Computed values

We ran LDA on a Sb-for-Ge substitution (Sb$_{Ge}$) in Sr$_{3}$Ga$_{2}$GeSi in C2, No. 5 (sublattice concentration 1/5) and found that its DOS near E$_{F}$ (about ±0.4 eV) is 0.336 states/eV per atom.
We ran rev-vdW-DF2 on Pt$_{4}$In (001) in Imma, No. 74 (20.8 Å thick) and found that its DOS near E$_{F}$ (about ±0.2 eV) is 0.776 states/eV per atom.
When a neutral vacant Ti site (Va$_{Ti}$) in Ti$_{2}$SiN in P6$_{3}$/mmc, No. 194 (32-atom cell, μ$_{i}$ = μ$_{i}$(pure element)) is calculated with r2SCAN+D3(BJ)-ATM, the E$_{form}$ is 3.28 eV.
When ordered Ga$_{0.4}$Al$_{0.6}$N (100) in C2/m, No. 12 (9.8 Å thick) is calculated with HSE06, the electron affinity χ is 2.30 eV.